Calculated properties

At the PET-MAD-S 1.6 (machine-learned potential) level, D022 MoAl₃ shows a formation energy of -0.3 eV per atom.
According to RPBE, Cd₂ZnTe₃ (Cm, no. 8) (remark: doubtful: it includes the strain energy of another functional's geometry) has a formation energy of -0.5 eV per atom.
At the DFT-PBEsol level, ordered Hg₀.₅Zn₀.₅Ga₂S₄ (C2, no. 5) (remark: doubtful: it includes the strain energy of another functional's geometry) shows a formation energy of -0.7 eV per atom.
At the DFT-r2SCAN level, MoVC (P3m1, no. 156) shows a formation energy of -0.4 eV per atom.
At the PBE+D3(BJ) level, Na₂ZnSnO₄ (P1̄, no. 2) (remark: doubtful: it includes the strain energy of another functional's geometry) shows a formation energy of -1.7 eV per atom.
At the DFT-PBE level, an atomically thin sheet of InSbTe₃ shows a formation energy of -0.2 eV per atom.
At the DFT-r2SCAN level, Mo₃Cr₃Pb₂ (R32, no. 155) (remark: doubtful) shows a formation energy of 0.5 eV per atom.
According to DFT-r2SCAN, Ni₂Pd₄Ge₂Si (Pm, no. 6) (remark: doubtful: it includes the strain energy of another functional's geometry) has a formation energy of -0.5 eV per atom.